crystal & space group & system & functional & remark & result & experiment \\
\hline
Sc3PdAl3Si2 (10-10) surface & P-62m & 11.4 Å thick layer & HSE06 & doubtful: it includes the strain energy of another functional's geometry & γ_surf 1.4 J m⁻² & - \\
InAs (001) surface & P4_2/mnm & 8.6 Å thick layer & r²SCAN & - & ionization potential 5.3 eV & InAs (F-43m): ionisation energy = 5.31 eV (photothreshold) \\